Computed values

compound; symmetry; functional; crystal density [g/cm³]; formation energy ΔEcp relative to the most competing phases [meV/atom]; DOS at EF [per eV per atom]
Ni3O4; C2/m; r²SCAN+U; 5.83; 56; 0.09